[GGA-PBEsol] AgLaPt in Cmcm: net magnetic moment μ = 0.00 μB per atom
[r2SCAN+rVV10] Ag₂In₂S₅Zn in C222₁: net magnetic moment μ = 0.00 μB per atom
[r²SCAN] Ba₂N₂Ni₃ in Aea2 (remark: the magnetic order is undecided): net magnetic moment μ = 0.17 μB per atom
[r2SCAN+rVV10] CsErSe₂ in R-3m (remark: 4f moments left out): net magnetic moment μ = 0.00 μB per atom
[r2SCAN+rVV10] strontium pentafluoroaluminate in P2₁/c: net magnetic moment μ = 0.00 μB per atom
[HSE] hexagonal tungsten silicide: net magnetic moment μ = 0.00 μB per atom
[r²SCAN] Ti3Ru4Si in Im-3m: net magnetic moment μ = 0.00 μB per atom
[r2SCAN+rVV10] AgHgAsS3 in Cc: net magnetic moment μ = 0.00 μB per atom
[GGA-PBEsol] Al₁₂Mo in Im-3: net magnetic moment μ = 0.00 μB per atom
[r²SCAN] Th2Zn17-type Co₁₇Y₂: net magnetic moment μ = 1.52 μB per atom [measured: saturation moment per atom = 1.42 μB (Th2Zn17 type)]
[r²SCAN] Ga₃Ru₄Sc in Pmmm (remark: the magnetic order is undecided): net magnetic moment μ = 0.14 μB per atom
[r2SCAN+rVV10] CdMg₃S₄ in Pmn2₁: net magnetic moment μ = 0.00 μB per atom
[r²SCAN] AuCu3-type LuPd₃: net magnetic moment μ = 0.00 μB per atom
[r²SCAN] GeNiSr in Pnma: net magnetic moment μ = 0.00 μB per atom
[r²SCAN] HfO₄V in Cmmm: net magnetic moment μ = 0.00 μB per atom
[r²SCAN] S₂Te₂Y₃ in C2/m: net magnetic moment μ = 0.00 μB per atom